Simulation summary

PtCr3 [No. 223] | DFT (r2SCAN) | energy of formation: -0.15 eV/atom
Sn8Ir6Fe4Ta7Ti [No. 160] | DFT (r2SCAN) | energy of formation: -0.42 eV/atom
NbRuGaO6 [No. 149] | DFT (r2SCAN) | energy of formation: -1.93 eV/atom
In2CrO3 [C2/m] | r²SCAN+U | energy of formation: -1.55 eV/atom
Bi2YSbTe6 [No. 6] | r²SCAN+rVV10 | energy of formation: -0.57 eV/atom
Ga2B3 [P-3m1] | DFT (r2SCAN) | energy of formation: 0.33 eV/atom
Pb2MnO4 [P-421c] | r²SCAN+U | energy of formation: -1.59 eV/atom
RuAu2O6 [No. 139] | DFT (r2SCAN) | energy of formation: -0.37 eV/atom
IrSbTe4 [P1] | r²SCAN+rVV10 | energy of formation: -0.19 eV/atom
V2TiC3 [No. 12] | DFT (r2SCAN) | energy of formation: -0.69 eV/atom
Mg7Si2Sb2 [No. 35] | DFT (r2SCAN) | energy of formation: -0.30 eV/atom
Th3La2 [No. 166] | r²SCAN+rVV10 | energy of formation: 0.03 eV/atom
alpha-P3N5 [No. 15] | DFT (r2SCAN) | energy of formation: -0.42 eV/atom; vs experiment: P3N5 (phase not stated): formation enthalpy -70.4 kcal/mol (from red P)
AgAlO2 [I-42d] | DFT (r2SCAN) | energy of formation: -2.10 eV/atom
GaMo3C2 [No. 26] | DFT (r2SCAN) | energy of formation: -0.05 eV/atom
TeSeO [P21/c] | r²SCAN+rVV10 | energy of formation: -0.43 eV/atom